DFT results

1. Pt$_{6}$GeSi$_{2}$ (P-62m), -2% biaxial strain parallel to (0001): PBE (remark: doubtful) strain energy 4.490 meV per atom
2. ordered Cd$_{0.25}$Zn$_{0.75}$O (Amm2), +0.5% biaxial strain parallel to (001): PBE strain energy 0.151 meV per atom, half-trace of the in-plane stress tensor (compression negative) 0.399 GPa
3. Ge$_{4}$OS$_{3}$ (Pm), under uniaxial strain of -2.4% in the [010] direction, other dimensions fixed: LDA strain energy 4.188 meV per atom, uniaxial stress (tension positive) -3.188 GPa
4. C16 NiZr$_{2}$, -0.8% biaxial strain parallel to (001): EAM (force field) strain energy 1.131 meV per atom, half-trace of the in-plane stress tensor (compression negative) -1.263 GPa
5. zinc blende aluminium antimonide, (001)-plane biaxial strain: +1.6%, cell clamped out of plane: MACE-MPA-0 (machine-learned potential) strain energy 5.394 meV per atom, half-trace of the in-plane stress tensor (compression negative) 1.730 GPa
6. ordered Ge$_{0.25}$Si$_{0.75}$O$_{2}$ (Immm), -1.5% biaxial strain parallel to (001): rigid-ion Morse (force field) strain energy 8.485 meV per atom, half-trace of the in-plane stress tensor (compression negative) -10.80 GPa
7. TiMg$_{2}$GeO$_{6}$ (R3), -2.4% biaxial strain parallel to (10-10): PBE strain energy 11.74 meV per atom, half-trace of the in-plane stress tensor (compression negative) -7.528 GPa
8. zirconium titanium tin sulfide (ZrTi$_{2}$SnS$_{8}$) (C2/m), under uniaxial strain of +3% in the [100] direction: GFN1-xTB (tight binding) (remark: doubtful: it relaxed to a cell whose proportions differ from the given one's by over 8%) strain energy 1.272 meV per atom, uniaxial stress (tension positive) 0.907 GPa
9. NbZrTi$_{2}$Ge$_{2}$Si$_{6}$ (C222), (010)-plane biaxial strain: +1.6%, cell clamped out of plane: PW91 (remark: doubtful: it includes the strain energy of another functional's geometry) strain energy -7.654 meV per atom
10. AlGa$_{3}$P$_{3}$As (Cm), +0.8% biaxial strain parallel to (001): PBE strain energy 0.973 meV per atom, half-trace of the in-plane stress tensor (compression negative) 0.976 GPa
11. caesium tetrachloromercurate (P2$_{1}$), (010)-plane biaxial strain: +1.6%, cell clamped out of plane: PBEsol strain energy 0.842 meV per atom, half-trace of the in-plane stress tensor (compression negative) 0.318 GPa
12. Mn-Fe-Pd-Ni compound MnFe$_{2}$Pd$_{4}$Ni$_{5}$ (Pmm2), -1% biaxial strain parallel to (001): PET-OMat-S (machine-learned potential) strain energy 1.730 meV per atom, half-trace of the in-plane stress tensor (compression negative) -2.202 GPa